formula, space group, case, theory, result
Co1 Ni1 Pd2, "P-6m2, no. 187", -, AM05, net spin moment 0.81 μ_B/atom
ordered Hf1.5Zr0.5Ni2GaSb, "C2, no. 5", uniaxial [001] strain of +1.2%, r²SCAN, volume per atom 17.8 Å³ per atom